Within r2SCAN on r2SCAN+rVV10 geometries, a surface Rh atom (bonded to 9 Rh, and to Al of the adsorbate; level with the adsorbate-free surface's top heavy atom) beside intact adsorbed AlHMe2 on bare Rh(111) (coverage 1.01 per nm²) (remark: at best metastable, as a reacted form is lower) is found to have a Bader charge on Rh in the ground state of -0.42 e and a Bader atomic charge q(Rh) in the core-hole final state, hole charge counted of -0.46 e.